Crystal, System, Functional, Remark, Atoms-in-molecules (AIM) charge of the reacting Ti atom at the transition state [e], Atoms-in-molecules (AIM) charge of the reacting Mo atom at the transition state [e], Atoms-in-molecules (AIM) charge of the reacting F atom at the transition state [e]
bare TiN(100) slab, "reaction MoF6 → MoF5* + F* at a full inhibitor layer of 3-hexyne (bound by hexyne → C6H9* + ½ H2; 2.8 per nm²), less one molecule per cell,, cell footprint 1.78 nm²", r²SCAN+rVV10, an unconfirmed saddle; its electronic state is in doubt, 1.92, 2.17, -0.73